DFT results

Formula & Space group & System & Functional & Remark & Result \\
\hline
TiVFeCo & F-43m, no. 216 & point defect Nb_Ti, 1 of 8 replaced & DFT (r2SCAN) & doubtful & DOS within ~0.4 eV of E_F 0.773 states/eV per atom; spin polarization near E_F 55.48 %; net spin magnetic moment per cell 15.41 Bohr magnetons; largest local spin magnetic moment μ_spin 1.713 Bohr magnetons \\
MnCoZn₂ & P4mm, no. 99 & neutral point defect V_Co, 32-atom supercell & optPBE-vdW & - & DOS within ~0.4 eV of E_F 0.774 states/eV per atom; spin polarization near E_F -12.78 %; net spin magnetic moment per cell 3.376 Bohr magnetons; largest local spin magnetic moment μ_spin 3.223 Bohr magnetons \\
WSn₃S₅Se₃ & Cm, no. 8 & neutral point defect W_Se (site 2 of 3), 24-atom supercell & SCAN+rVV10 & - & DOS within ~0.4 eV of E_F 0.452 states/eV per atom \\
TaNb₂MoS₈ & Pmm2, no. 25 & neutral point defect Nbᵢ, 24-atom supercell & optB88-vdW & - & DOS within ~0.4 eV of E_F 0.236 states/eV per atom \\
Hf₃Ti₂Se₉Te & P3m1, no. 156 & neutral point defect V_Se (site 1 of 9), 45-atom supercell & rVV10 & - & DOS within ~0.4 eV of E_F 0.417 states/eV per atom \\
Mg₄RhPd₂Ag & R-3m, no. 166 & - & hybrid DFT (HSE06) & - & DOS within ~0.4 eV of E_F 0.333 states/eV per atom \\
CrB-type MnB & - & - & HISS & - & DOS within ~0.4 eV of E_F 0.290 states/eV per atom; spin polarization near E_F -19.88 %; largest local spin magnetic moment μ_spin 3.569 Bohr magnetons \\
Ca3Mg3Pd5AuGa6 & P31m & far pair & DFT (r2SCAN) & - & DOS within ~0.4 eV of E_F 0.377 states/eV per atom; defect pairing energy (negative when pairing is favourable) -0.010 eV \\